Formula, Symmetry, System, Functional, Result
CrCo4, "I4/m, no. 87", -, PBEsol+DMFT, long-time d-shell moment in the paramagnet (maximum over sites) 0.409 Bohr magnetons; largest equal-time local magnetic moment of any d shell 2.097 Bohr magnetons; ratio of the quasiparticle effective mass to the band mass 1.697
Ru5Co3Ge2Si6, "P4mm, no. 99", "Ni_Si (site 4 of 6), 8.33% Ni", PBEsol+DMFT, long-time d-shell moment in the paramagnet (maximum over sites) 0.268 Bohr magnetons; largest equal-time local magnetic moment of any d shell 1.432 Bohr magnetons
Ca2AlCrF10, "P-1, no. 2", -, PBEsol+DMFT, long-time d-shell moment in the paramagnet (maximum over sites) 2.935 Bohr magnetons; largest equal-time local magnetic moment of any d shell 3.015 Bohr magnetons
RuAgBi2O6, "R3, no. 146", -, PBEsol+DMFT, long-time d-shell moment in the paramagnet (maximum over sites) 2.278 Bohr magnetons; largest equal-time local magnetic moment of any d shell 2.606 Bohr magnetons